{"compound": "orthorhombic MoP2", "space_group": "Cmc21", "method": "SevenNet-l3i5 (machine-learned potential)", "formation enthalpy [eV/atom]": -0.57}
{"compound": "VNbS4", "space_group": "Cmmm", "method": "vdW-DF-cx", "remark": "doubtful: it includes the strain energy of another functional's geometry", "formation enthalpy [eV/atom]": -1.06}
{"compound": "t-SnBaF4", "method": "RPBE+D3", "remark": "doubtful: it includes the strain energy of another functional's geometry", "formation enthalpy [eV/atom]": -3.06}
{"compound": "tetragonal TaTiC2", "space_group": "P4/mmm", "method": "PET-MAD-S 1.6 (machine-learned potential)", "formation enthalpy [eV/atom]": -0.95}
{"compound": "PtInAl", "space_group": "F-43m", "method": "PET-MAD-S 1.6 (machine-learned potential)", "formation enthalpy [eV/atom]": -0.70}
{"compound": "hexagonal MoZrS4", "space_group": "P-6m2", "method": "r2SCAN meta-GGA", "remark": "doubtful: it includes the strain energy of another functional's geometry", "formation enthalpy [eV/atom]": -1.17}
{"compound": "orthorhombic LaSO", "space_group": "Cmce", "method": "r2SCAN+D3(BJ)", "formation enthalpy [eV/atom]": -2.98}
{"compound": "monoclinic Ni2PdPtSiGe3", "space_group": "Pm", "method": "MACE-MPA-0 (machine-learned potential)", "formation enthalpy [eV/atom]": -0.42}